RPBE//rev-vdW-DF2 gives NH$_{2}$ adsorbed on Ru(10$\bar{1}$5) precovered with 1.2 dmpd per nm² (1.69 nm² cell, dmpd: 2,4-dimethylpentadienyl) (remark: the same calculation in rev-vdW-DF2 missed its lab check on clean surfaces; the clean surface's cell may differ in width) a ΔE$_{ads}$ relative to the clean surface (positive = weaker adsorption) of 0.17 eV.